crystal & space group & theory & remark & mixing enthalpy with respect to Pmn21 Ni4GeSi and Pmn21 Ru4GeSi [meV atom⁻¹] \\
\hline
Ni3RuGeSi & No. 31 & LDA & doubtful: it includes the strain energy of another functional's geometry & -16.90 \\